[HSE06 + spin-orbit coupling] CsAlO2 in Fd-3m, electrons: peak τ-scaled power factor σS²/τ at 300 K under the constraint abs(S) ≥ 100 μV K⁻¹ = 2.4 ×10¹⁰ W/(m K² s), peak τ-scaled power factor σS²/τ at 600 K under the constraint abs(S) ≥ 100 μV K⁻¹ = 39 ×10¹⁰ W/(m K² s)
[HSE06 + spin-orbit coupling] BaIn(BF4)F2 in P1, holes: peak relaxation-time-normalized power factor at 300 K = 9.3 ×10¹⁰ W/(m K² s), peak relaxation-time-normalized power factor at 600 K = 19 ×10¹⁰ W/(m K² s), peak relaxation-time-normalized power factor at 900 K = 24 ×10¹⁰ W/(m K² s)
[r²SCAN + spin-orbit coupling] Ba2Bi2O7 in Imma, holes (remark: The undoped crystal's own electrons and holes change the coefficient by 10 μV/K or more up to 10¹⁸ per cm³ at 600 K and up to 10²⁰ at 900 K, and the second set's often at heavier doping and lower temperature too. Those values, of which some even have their sign reversed, hang on the gap, and on giving electrons and holes the same relaxation time. r2SCAN usually makes a gap too narrow. HSE06 gives these bands a gap of 1.47 eV): peak relaxation-time-normalized power factor at 300 K = 15 ×10¹⁰ W/(m K² s), peak relaxation-time-normalized power factor at 600 K = 21 ×10¹⁰ W/(m K² s), peak relaxation-time-normalized power factor at 900 K = 22 ×10¹⁰ W/(m K² s)
[r²SCAN + spin-orbit coupling] SrP3 in C2/m, CB electrons (remark: The undoped crystal's own electrons and holes change the coefficient by 10 μV/K or more up to 10¹⁸ per cm³ at 600 K and up to 10¹⁹ at 900 K, and the second set's often at heavier doping and lower temperature too. Those values hang on the gap, and on giving electrons and holes the same relaxation time. r2SCAN usually makes a gap too narrow. HSE06 gives these bands a gap of 0.96 eV): peak relaxation-time-normalized power factor at 300 K = 8.1 ×10¹⁰ W/(m K² s), peak relaxation-time-normalized power factor at 600 K = 23 ×10¹⁰ W/(m K² s), peak relaxation-time-normalized power factor at 900 K = 37 ×10¹⁰ W/(m K² s)
[HSE06 + spin-orbit coupling] Ba2Sr2P2O in I4/mmm, mobile holes (h⁺): peak τ-scaled power factor σS²/τ at 300 K under the constraint abs(S) ≥ 100 μV K⁻¹ = 5.9 ×10¹⁰ W/(m K² s), peak τ-scaled power factor σS²/τ at 600 K under the constraint abs(S) ≥ 100 μV K⁻¹ = 19 ×10¹⁰ W/(m K² s)
[HSE06 + spin-orbit coupling] antiperovskite Mg3BiN, CB electrons: peak relaxation-time-normalized power factor at 300 K = 7.7 ×10¹⁰ W/(m K² s), peak relaxation-time-normalized power factor at 600 K = 28 ×10¹⁰ W/(m K² s), peak relaxation-time-normalized power factor at 900 K = 58 ×10¹⁰ W/(m K² s)
[HSE06 + spin-orbit coupling] Sr2BN2F in Pnma, mobile holes (h⁺): peak relaxation-time-normalized power factor at 300 K = 5.0 ×10¹⁰ W/(m K² s), peak relaxation-time-normalized power factor at 600 K = 11 ×10¹⁰ W/(m K² s), peak relaxation-time-normalized power factor at 900 K = 15 ×10¹⁰ W/(m K² s)
[HSE06 + spin-orbit coupling] InSe in I4/mmm, holes: peak relaxation-time-normalized power factor at 300 K = 9.1 ×10¹⁰ W/(m K² s), peak relaxation-time-normalized power factor at 600 K = 31 ×10¹⁰ W/(m K² s), peak relaxation-time-normalized power factor at 900 K = 61 ×10¹⁰ W/(m K² s)
[HSE06 + spin-orbit coupling] La3Cu3Sb4 in I-43d, CB electrons: peak relaxation-time-normalized power factor at 300 K = 3.8 ×10¹⁰ W/(m K² s), peak relaxation-time-normalized power factor at 600 K = 10 ×10¹⁰ W/(m K² s), peak relaxation-time-normalized power factor at 900 K = 18 ×10¹⁰ W/(m K² s)
[HSE06 + spin-orbit coupling] CdSnF6 in R-3, electrons: peak relaxation-time-normalized power factor at 300 K = 3.0 ×10¹⁰ W/(m K² s), peak relaxation-time-normalized power factor at 600 K = 8.5 ×10¹⁰ W/(m K² s), peak relaxation-time-normalized power factor at 900 K = 15 ×10¹⁰ W/(m K² s)
[r²SCAN + spin-orbit coupling] monoclinic CoSb2 in P21/c, holes (remark: The undoped crystal's own electrons and holes change the coefficient by 10 μV/K or more up to 10²⁰ per cm³ at 300 K, up to 10²⁰ at 600 K and up to 10²¹ at 900 K, and the second set's often at heavier doping and lower temperature too. Those values, of which some even have their sign reversed, hang on the overlap, and on giving electrons and holes the same relaxation time. HSE06 gives these bands no gap): peak relaxation-time-normalized power factor at 300 K = 7.0 ×10¹⁰ W/(m K² s), peak relaxation-time-normalized power factor at 600 K = 14 ×10¹⁰ W/(m K² s), peak relaxation-time-normalized power factor at 900 K = 17 ×10¹⁰ W/(m K² s)
[HSE06] DyTiO3Cl in C2/m, mobile holes (h⁺): peak relaxation-time-normalized power factor at 300 K = 21 ×10¹⁰ W/(m K² s), peak relaxation-time-normalized power factor at 600 K = 29 ×10¹⁰ W/(m K² s), peak relaxation-time-normalized power factor at 900 K = 34 ×10¹⁰ W/(m K² s)
[HSE06 + spin-orbit coupling] K2NaGaP2 in Ibam, mobile holes (h⁺): peak relaxation-time-normalized power factor at 300 K = 18 ×10¹⁰ W/(m K² s), peak relaxation-time-normalized power factor at 600 K = 34 ×10¹⁰ W/(m K² s), peak relaxation-time-normalized power factor at 900 K = 41 ×10¹⁰ W/(m K² s)
[HSE06 + spin-orbit coupling] Mg2OS in Pmmn, electrons: peak τ-scaled power factor σS²/τ at 900 K under the constraint abs(S) ≥ 100 μV K⁻¹ = 35 ×10¹⁰ W/(m K² s)
[HSE06] rock-salt TbN, mobile holes (h⁺): peak τ-scaled power factor σS²/τ at 600 K under the constraint abs(S) ≥ 100 μV K⁻¹ = 39 ×10¹⁰ W/(m K² s)
[HSE06 + spin-orbit coupling] Ba3Zr2S7 in I4/mmm, holes: peak τ-scaled power factor σS²/τ at 300 K under the constraint abs(S) ≥ 100 μV K⁻¹ = 7.9 ×10¹⁰ W/(m K² s)